Task: estimate the DFT-r2SCAN result for a Ga atom (bonded to 4 O; 3.72 Å from the defect) at interstitial H (charge -1; as H on metal; nearest metals Zn at 1.6 Å, Zn at 1.8 Å, In at 2.7 Å, In at 2.7 Å and Zn at 3.2 Å) in amorphous InGaZnO4 (remark: not checked against measurements; a learned potential made the glass; usually not the lowest form at this charge; includes a lasting rearrangement of the glass; without the cell's charged background, about 0.2 eV higher per unit of positive charge; with the core hole its sign may differ).
Answer: initial-state Ga 1s binding energy relative to the average for gallium in the defect-free film -0.29 eV and initial-state Ga 1s core-level binding energy shift relative to the same atom in the defect-free structure -0.10 eV